* TlCaP<sub>3</sub>O<sub>9</sub> [P-6c2]: r²SCAN nearest-neighbour bond length d(P–O) 1.49 Å, nearest-neighbour bond length d(Ca–O) 2.32 Å, nearest-neighbour bond length d(Tl–O) 2.91 Å
* Pb<sub>2</sub>MnOsO<sub>8</sub> [Cmmm]: r²SCAN nearest-neighbour bond length d(Os–O) 1.86 Å, nearest-neighbour bond length d(Mn–O) 1.89 Å, nearest-neighbour bond length d(Pb–O) 2.17 Å
* KBi(IO3)3(OH) [P-1]: r²SCAN nearest-neighbour bond length d(H–O) 0.96 Å, nearest-neighbour bond length d(I–O) 1.80 Å, nearest-neighbour bond length d(Bi–O) 2.16 Å, nearest-neighbour bond length d(K–O) 2.67 Å
* La<sub>3</sub>Mg<sub>3</sub>Ga<sub>8</sub> [Immm]: r²SCAN nearest-neighbour Ga–Ga distance 2.61 Å, nearest-neighbour bond length d(Mg–Ga) 2.73 Å, nearest-neighbour bond length d(La–Ga) 3.18 Å
* Sr<sub>2</sub>Pd<sub>3</sub>PtSb<sub>4</sub> [P-4m2]: r²SCAN nearest-neighbour bond length d(Pd–Sb) 2.64 Å, nearest-neighbour bond length d(Pt–Sb) 2.70 Å, nearest-neighbour bond length d(Sr–Pd) 3.48 Å
* Na2SiS3 [P21/c]: r²SCAN nearest-neighbour bond length d(Si–S) 2.08 Å, nearest-neighbour bond length d(Na–S) 2.78 Å
* Na2CdUCl8 [P2/m]: r2SCAN+U nearest-neighbour bond length d(Cd–Cl) 2.46 Å, nearest-neighbour bond length d(U–Cl) 2.61 Å, nearest-neighbour bond length d(Na–Cl) 2.73 Å
* HfZrCuGe<sub>4</sub> [Cmcm]: r²SCAN nearest-neighbour bond length d(Cu–Ge) 2.45 Å, nearest-neighbour Ge–Ge distance 2.60 Å, nearest-neighbour bond length d(Hf–Ge) 2.76 Å, nearest-neighbour bond length d(Zr–Ge) 2.81 Å